formula, symmetry, system, functional, remark, result
molybdenum disilicide (MoSi2), -, "thin film exposing the (001) face, about 8 Å thick, with As for the outermost Si", GGA-PBEsol, -, average DOS within approximately ±0.2 eV of the Fermi level 0.713 states/eV per atom
manganese (Mn), "P6_3/mmc, No. 194", "(0001) surface, 5.9 Å film", HSE06 hybrid DFT, -, average DOS within approximately ±0.2 eV of the Fermi level 0.715 states/eV per atom
CaNi2Cu4, I4/mmm, "(100) surface, 9.3 Å film", N12, -, average DOS within approximately ±0.2 eV of the Fermi level 0.582 states/eV per atom
AlB2-type magnesium diboride, -, -, HSEsol, -, average DOS within approximately ±0.2 eV of the Fermi level 0.197 states/eV per atom; average electron speed at the Fermi level 9.363 10⁵ m/s
Cr2ScTe4(001), "C2/m, No. 12", 12.2 Å film, HSE06 hybrid DFT, -, average DOS within approximately ±0.2 eV of the Fermi level 0.214 states/eV per atom; electron spin polarization in an energy window around EF 99.43 %; maximum site-projected spin moment 3.806 μB
AlAg(001), "Fd-3m, No. 227", 6.0 Å film, HSE06 hybrid DFT, doubtful, average DOS within approximately ±0.2 eV of the Fermi level 0.282 states/eV per atom
SnAu2, "I4/mmm, No. 139", -, r²SCAN+SOC, -, average DOS within approximately ±0.2 eV of the Fermi level 0.285 states/eV per atom; average electron speed at the Fermi level 10.83 10⁵ m/s
InZn2Mg3, -, "thin film exposing the (110) face, about 9 Å thick (on the ordered crystal's own axes), with Ag for the outermost Mg", WC, doubtful, average DOS within approximately ±0.2 eV of the Fermi level 0.429 states/eV per atom
InPdCa4(001), "C2/c, No. 15", 8.4 Å film, HSE06 hybrid DFT, -, average DOS within approximately ±0.2 eV of the Fermi level 0.510 states/eV per atom
RhNb(101), "P4/mmm, No. 123", 4.6 Å film, r2SCAN meta-GGA, "doubtful: the cells may differ in a second way, such as a distortion that only some of them made, so their differences needn't come from the stated change", average DOS within approximately ±0.2 eV of the Fermi level 1.188 states/eV per atom
InCuAgAu(11-20), "P3m1, No. 156", 6.0 Å film, SOGGA, doubtful, average DOS within approximately ±0.2 eV of the Fermi level 0.358 states/eV per atom
TaCo3, I4/mmm, -, HSE12s, -, average DOS within approximately ±0.2 eV of the Fermi level 0.347 states/eV per atom